First-principles data

r2SCAN shifted to the HSE06 gap gives CaTi$_{2}$O$_{5}$ in Pmmn an energy at which direct absorption first reaches 1 per micrometre of 4.86 eV, a calculated excess of the optical onset over the energy gap of 0.03 eV, an energy at which direct absorption first reaches 10 per micrometre of 5.63 eV, a direct-transition absorption coefficient α(589 nm) of 0.00 per μm and an ideal solar cell efficiency η (thickness L = 0.5 μm, direct absorption) of 0.0 %.
r2SCAN+rVV10 shifted to the HSE06 gap gives NH$_{4}$TlCl$_{4}$ in I4$_{1}$/a an energy at which direct absorption first reaches 1 per micrometre of 3.76 eV, a calculated excess of the optical onset over the energy gap of 0.04 eV, an energy at which direct absorption first reaches 10 per micrometre of 4.12 eV, a direct-transition absorption coefficient α(589 nm) of 0.00 per μm and an ideal solar cell efficiency η (thickness L = 0.5 μm, direct absorption) of 0.4 %.
r2SCAN+rVV10 shifted to the HSE06 gap predicts that trigonal ThRbCsCl6 in P-31c, trigonal has an energy at which direct absorption first reaches 1 per micrometre of 6.84 eV, a calculated excess of the optical onset over the energy gap of 0.22 eV, an energy at which direct absorption first reaches 10 per micrometre of 6.88 eV, a direct-transition absorption coefficient α(589 nm) of 0.00 per μm and an ideal solar cell efficiency η (thickness L = 0.5 μm, direct absorption) of 0.0 %.
r2SCAN shifted to the HSE06 gap predicts that SrLa2Cu2O6 in I4/mmm has an energy at which direct absorption first reaches 1 per micrometre of 3.23 eV, a calculated excess of the optical onset over the energy gap of 0.37 eV, an energy at which direct absorption first reaches 10 per micrometre of 3.26 eV, a direct-transition absorption coefficient α(589 nm) of 0.00 per μm and an ideal solar cell efficiency η (thickness L = 0.5 μm, direct absorption) of 2.3 %.
r2SCAN shifted to the HSE06 gap predicts that KTa(AsO4)2 in C2/m has an energy at which direct absorption first reaches 1 per micrometre of 4.91 eV, a calculated excess of the optical onset over the energy gap of 0.29 eV, an energy at which direct absorption first reaches 10 per micrometre of 5.70 eV, a direct-transition absorption coefficient α(589 nm) of 0.00 per μm and an ideal solar cell efficiency η (thickness L = 0.5 μm, direct absorption) of 0.0 %.
r2SCAN+rVV10 shifted to the HSE06 gap predicts that C$_{8}$H$_{15}$NO$_{2}$ in P$\bar{1}$ has an energy at which direct absorption first reaches 1 per micrometre of 6.90 eV, a calculated excess of the optical onset over the energy gap of 0.15 eV, an energy at which direct absorption first reaches 10 per micrometre of 7.67 eV, a direct-transition absorption coefficient α(589 nm) of 0.00 per μm and an ideal solar cell efficiency η (thickness L = 0.5 μm, direct absorption) of 0.0 %.
r2SCAN+U shifted to the HSE06 gap predicts that α-Mn$_{2}$GeO$_{4}$ has an energy at which direct absorption first reaches 1 per micrometre of 3.45 eV, a calculated excess of the optical onset over the energy gap of 0.56 eV, an energy at which direct absorption first reaches 10 per micrometre of 5.26 eV, a direct-transition absorption coefficient α(589 nm) of 0.00 per μm and an ideal solar cell efficiency η (thickness L = 0.5 μm, direct absorption) of 1.8 %.
r2SCAN shifted to the HSE06 gap gives Ca$_{2}$Te$_{3}$O$_{8}$ in C2/c an energy at which direct absorption first reaches 1 per micrometre of 4.95 eV, a calculated excess of the optical onset over the energy gap of 0.00 eV, an energy at which direct absorption first reaches 10 per micrometre of 5.24 eV, a direct-transition absorption coefficient α(589 nm) of 0.00 per μm and an ideal solar cell efficiency η (thickness L = 0.5 μm, direct absorption) of 0.0 %.
r2SCAN shifted to the HSE06 gap+SOC gives Tl$_{2}$Sr$_{3}$Br$_{8}$ in C2/m an energy at which direct absorption first reaches 1 per micrometre of 4.63 eV, a calculated excess of the optical onset over the energy gap of 0.15 eV, an energy at which direct absorption first reaches 10 per micrometre of 4.80 eV, a direct-transition absorption coefficient α(589 nm) of 0.00 per μm and an ideal solar cell efficiency η (thickness L = 0.5 μm, direct absorption) of 0.0 %.
r2SCAN shifted to the HSE06 gap gives Mg4ZnO5 in C2/m an energy at which direct absorption first reaches 1 per micrometre of 5.81 eV, a calculated excess of the optical onset over the energy gap of 0.41 eV, an energy at which direct absorption first reaches 10 per micrometre of 6.23 eV, a direct-transition absorption coefficient α(589 nm) of 0.00 per μm and an ideal solar cell efficiency η (thickness L = 0.5 μm, direct absorption) of 0.0 %.
r2SCAN+rVV10 shifted to the HSE06 gap gives C$_{6}$H$_{15}$BrN$_{3}$NaO$_{3}$ in P31c an energy at which direct absorption first reaches 1 per micrometre of 6.03 eV, a calculated excess of the optical onset over the energy gap of 0.20 eV, an energy at which direct absorption first reaches 10 per micrometre of 7.02 eV, a direct-transition absorption coefficient α(589 nm) of 0.00 per μm and an ideal solar cell efficiency η (thickness L = 0.5 μm, direct absorption) of 0.0 %.
r2SCAN shifted to the HSE06 gap predicts that Zn$_{2}$As$_{2}$O$_{7}$ in C2/m has an energy at which direct absorption first reaches 1 per micrometre of 4.81 eV, a calculated excess of the optical onset over the energy gap of 0.64 eV, an energy at which direct absorption first reaches 10 per micrometre of 5.84 eV, a direct-transition absorption coefficient α(589 nm) of 0.00 per μm and an ideal solar cell efficiency η (thickness L = 0.5 μm, direct absorption) of 0.0 %.
r2SCAN shifted to the HSE06 gap predicts that orthorhombic KMgCl$_{3}$ has an energy at which direct absorption first reaches 1 per micrometre of 6.39 eV, a calculated excess of the optical onset over the energy gap of 0.25 eV, an energy at which direct absorption first reaches 10 per micrometre of 7.25 eV, a direct-transition absorption coefficient α(589 nm) of 0.00 per μm and an ideal solar cell efficiency η (thickness L = 0.5 μm, direct absorption) of 0.0 %.
r2SCAN+rVV10 shifted to the HSE06 gap predicts that C$_{6}$H$_{8}$N$_{10}$S$_{2}$Zn in P$\bar{1}$ has an energy at which direct absorption first reaches 1 per micrometre of 4.47 eV, a calculated excess of the optical onset over the energy gap of 0.01 eV, an energy at which direct absorption first reaches 10 per micrometre of 4.51 eV, a direct-transition absorption coefficient α(589 nm) of 0.00 per μm and an ideal solar cell efficiency η (thickness L = 0.5 μm, direct absorption) of 0.0 %.
r2SCAN shifted to the HSE06 gap gives SrZnO$_{2}$ in Pnma an energy at which direct absorption first reaches 1 per micrometre of 3.90 eV, a calculated excess of the optical onset over the energy gap of 0.05 eV, an energy at which direct absorption first reaches 10 per micrometre of 4.74 eV, a direct-transition absorption coefficient α(589 nm) of 0.00 per μm and an ideal solar cell efficiency η (thickness L = 0.5 μm, direct absorption) of 0.1 %.
r2SCAN+rVV10 shifted to the HSE06 gap gives KTl$_{2}$SbBr$_{6}$ in R3 an energy at which direct absorption first reaches 1 per micrometre of 3.52 eV, a calculated excess of the optical onset over the energy gap of 0.02 eV, an energy at which direct absorption first reaches 10 per micrometre of 3.76 eV, a direct-transition absorption coefficient α(589 nm) of 0.00 per μm and an ideal solar cell efficiency η (thickness L = 0.5 μm, direct absorption) of 1.2 %.